[rev-vdW-DF2] a-SiO2 with 4.1 surface OH sites per nm², band of the symmetric Si-C stretch of CH3 bonded to Si (mixed with the symmetric Si-O stretch of O bonded to two Si; motion of the slab's own bonds; one mode per cell) at the reacting site after the step O-H* + SiMe3(OEt) → O-SiMe3* + EtOH, lateral cell size 1.5 nm² (remark: not checked against measurements; one small patch, and a learned potential made the glass; the product may have lower forms; less sure, as it couples to atoms that were held): integrated IR absorption intensity per cell, polarised along the surface normal = 5.8 km/mol